Crystal & Symmetry & System & Functional & Result \\
\hline
Hf$_{3}$BSe$_{3}$ & #11 & (010) slab, 3.6 Å film & DFT-PBEsol & electronic density of states near the Fermi level (within about 0.2 eV) 0.373 states/eV per atom \\
NiCo$_{3}$ & #194 & - & vdW-DF-cx & electronic density of states near the Fermi level (within about 0.4 eV) 0.888 states/eV per atom; spin polarization around the Fermi energy -53.38 %; max. atomic spin moment m$_{s}$ 1.618 μB \\
Pt$_{7}$Hf & #139 & - & DFT (r2SCAN) & a 3.970 Å; length of lattice vector c 15.96 Å; ρ 20.38 g/cm3; mean NN distance 2.786 Å; closest atom–atom distance 2.784 Å \\
Mg3IrCu & Cmcm & - & PET-OMat-S (machine-learned potential) & K$_{0}$ 73 GPa \\